First-principles data

[r2SCAN with HSE06's shift] amorphous Si61Ge31Al8 oxide (remark: a learned potential made the glass): calculated Tauc band gap = 5.61 eV, RI at 633 nm = 1.535
[r2SCAN with HSE06's shift] amorphous SiBOxNy (Si:B = 59:41, O:N = 48:52) (remark: a learned potential made the glass): calculated Tauc band gap = 5.20 eV, RI at 633 nm = 1.729
[r2SCAN with HSE06's shift] amorphous Ge₀.₂₉Si₀.₁₉Se₀.₅₂ (remark: a learned potential made the glass; this method failed a lab check: Tauc gap, between like materials): calculated Tauc band gap = 1.13 eV
[r2SCAN with HSE06's shift] amorphous Hf₀.₃₅Zr₀.₂₉Al₀.₂Si₀.₁₆O₁.₉ (remark: a learned potential made the glass): calculated Tauc band gap = 5.46 eV, RI at 633 nm = 1.973
[r2SCAN with HSE06's shift] amorphous Sn49Si28In23 oxide (remark: a learned potential made the glass): calculated Tauc band gap = 2.98 eV, RI at 633 nm = 1.897
[r2SCAN with HSE06's shift] amorphous Ge₀.₁₃Sb₀.₁₉Te₀.₆₈ (remark: a learned potential made the glass; this method failed a lab check: Tauc gap, between like materials): calculated Tauc band gap = 0.444 eV
[r2SCAN with HSE06's shift] amorphous Ta₀.₄₈La₀.₃Y₀.₁₃Si₀.₀₉O₂.₀₂₅ (remark: a learned potential made the glass): calculated Tauc band gap = 5.08 eV, RI at 633 nm = 2.033
[r2SCAN with HSE06's shift] amorphous SiCaOxNy (Si:Ca = 66:34, O:N = 74:26) (remark: a learned potential made the glass): calculated Tauc band gap = 5.57 eV, RI at 633 nm = 1.726
[r2SCAN with HSE06's shift] amorphous Zr₀.₆₃Ti₀.₃₇O₂ (remark: a learned potential made the glass): calculated Tauc band gap = 4.34 eV, RI at 633 nm = 2.267
[r2SCAN with HSE06's shift] amorphous Hf36Ti33Al31 oxide (remark: a learned potential made the glass): calculated Tauc band gap = 4.22 eV, RI at 633 nm = 2.078
[r2SCAN with HSE06's shift] amorphous Al₀.₈₇Zr₀.₁₃O₁.₅₆₅ (remark: a learned potential made the glass): calculated Tauc band gap = 5.58 eV, RI at 633 nm = 1.767
[r2SCAN with HSE06's shift] amorphous Bi₀.₂₅Hf₀.₀₆Si₀.₀₅Te₀.₆₄O₁.₈₇₅ (remark: a learned potential made the glass): calculated Tauc band gap = 3.55 eV, RI at 633 nm = 2.183
[r2SCAN with HSE06's shift] amorphous Zr₀.₇₃Si₀.₂₇O₂ (remark: a learned potential made the glass): calculated Tauc band gap = 5.26 eV, RI at 633 nm = 2.008
[r2SCAN with HSE06's shift] amorphous Ta₀.₅₆Nb₀.₄₄O₂.₅ (remark: a learned potential made the glass): calculated Tauc band gap = 4.42 eV, RI at 633 nm = 2.106
[r2SCAN with HSE06's shift] amorphous SiAlOxNy (Si:Al = 58:42, O:N = 82:18) (remark: a learned potential made the glass): calculated Tauc band gap = 5.98 eV, RI at 633 nm = 1.656
[r2SCAN with HSE06's shift] amorphous Si20S46Te34 (remark: a learned potential made the glass; this method failed a lab check: Tauc gap, between like materials): calculated Tauc band gap = 1.11 eV